| crystal | system | theory | remark | closest Ta···Ge contact distance among Ge atoms adjacent to Ta or to its site before relaxation [angstrom] | tantalum–germanium separation (2nd–4th closest Ge atoms neighbouring Ta or its initial position) [angstrom] | length of the 5th to 6th shortest Ta···Ge contacts among Ge atoms neighboring Ta or its site before relaxation [angstrom] | length of the 7th to 8th shortest Ta···Ge contacts among Ge atoms neighboring Ta or its site before relaxation [angstrom] | interatomic distance between Ta and the 9th nearest of the germanium atoms neighboring it or its starting position [angstrom] | interatomic distance between Ta and the 10th nearest of the germanium atoms neighboring it or its starting position [angstrom] |
|---|---|---|---|---|---|---|---|---|---|
| Ge | substitutional Ta impurity, charge +1, Ta relaxed off the site, like an interstitial beside a vacancy | DFT (PBEsol) | from a small supercell, whose images affect the defect strongly | 2.55 | 2.63 | 2.63 | 2.98 | 3.00 | 4.45 |